Computed values

Crystal, Symmetry, Method, Remark, Result
ZnIn2TeS3, P1, r2SCAN+rVV10, -, C44 29.0 GPa; C55 28.4 GPa; C66 32.0 GPa; C14 0.9 GPa; C15 -5.4 GPa; C16 5.0 GPa
La4PtIn, F-43m, r2SCAN meta-GGA, -, magnetic moment per atom 0.16 μB/atom
SrAu9Al3, C2/m, r2SCAN meta-GGA, -, Re(ε) at 633 nm -15; imaginary permittivity ε″ at 633 nm 15
Sr5AgAu2, I4/mcm, r2SCAN meta-GGA, -, calculated band-gap energy 0.00 eV
La6RuGa2, P-62m, r2SCAN meta-GGA, "metallic, and in good metals electrons carry most of the heat", bulk/shear modulus ratio 3.66; longitudinal sound velocity 3.15 km/s; transverse sound velocity 1.41 km/s; mean sound velocity vm 1.59 km/s; Debye temperature (ΘD) 154 K; amorphous limit of the lattice thermal conductivity 0.35 W/m-K
C18H22Cl4N10O3Re2, C2/m, r2SCAN+rVV10 shifted to the HSE06 gap, -, "calculated onset–gap separation (E_onset − E_gap) 0.02 eV; E_onset (direct absorption, α = 10/μm) 4.32 eV; direct-transition absorption coefficient α(589 nm) 0.00 per μm; ideal solar conversion efficiency of a 0.5 micron thick PV cell without phonon-assisted absorption 2.0 %"
Sr2CaNi7B2, R-3m, r2SCAN meta-GGA, -, electronic density of states at the Fermi level N(EF) 0.20 per eV per atom
Ba4EuPd3O12, C2/m, r2SCAN meta-GGA, -, μ_Eu 5.73 μB
Ca8P5Se, I-4, r2SCAN meta-GGA, -, shear modulus μ 30.6 GPa; elastic modulus 76.7 GPa; Poisson's ratio ν 0.25; crystal density 2.76 g/cm3; modulus of hydrostatic compression 52.1 GPa; A^U 0.31
CsAg2HfF8, C2/m, r2SCAN meta-GGA, -, per-atom electron population of the occupied Cs(5p) states 6.0; barycentre of the filled part of the Cs 5p band referenced to the valence band edge Ev -6.51 eV; per-atom electron population of the occupied Ag(4d) states 9.6; barycentre of the filled part of the Ag 4d band referenced to the valence band edge Ev -1.86 eV; per-atom electron population of the occupied Hf(5d) states 1.4; barycentre of the filled part of the Hf 5d band referenced to the valence band edge Ev -4.93 eV
SrMg6Au4, P-6m2, r2SCAN meta-GGA, -, bulk modulus B0 65 GPa
TiMnRuSb, F-43m, r2SCAN meta-GGA, -, bulk modulus B0 218 GPa